stack of α-In2Se3-type Ga2Se3 (fourfold side down), α-In2Se3-type Ga2Se3 (fourfold side down) and α-In2Se3-type Ga2Se3 (fourfold side up) (bottom to top) in AbBcA BaAcB AcBbA stacking, sites lettered from the bottom, anions in capitals
functional: HSE06 on r²SCAN+rVV10 geometries
remark: not checked against measurements
share of the conduction band minimum on layer 2 from the bottom: 4 %
share of the conduction band minimum on layer 3 from the bottom: 0.00 %

a stack of α-In2Se3-type In2S3 (fourfold side down), α-In2Se3-type In2S3 (fourfold side up) and α-In2Se3-type In2S3 (fourfold side down) (bottom to top) in AbBcA BcAaB AbBcA stacking, sites lettered from the bottom, anions in capitals
functional: rev-vdW-DF2 with spin-orbit coupling
remark: not checked against measurements
share of the conduction band minimum on layer 2 from the bottom: 44 %
share of the conduction band minimum on layer 3 from the bottom: 39 %